## TiSn$_{3}$S$_{4}$Te$_{4}$ (space group C2/m, #12)
TPSS results
density of states N(E) averaged over approximately E$_{F}$ ± 0.4 eV: 0.393 states/eV per atom

## L12 Fe$_{3}$Ge(111), 8.3 Å slab
LDA results
WF: 4.57 eV

## indium(II) telluride (InTe) (space group R3m, #160), 2D sheet, 3 ML
r²SCAN results
remark: doubtful
electron affinity (EA): 4.02 eV

## NbVO5 (space group Cm), (010) surface, 5.6 Å film
r²SCAN results
E$_{surf}$: 0.60 J/m2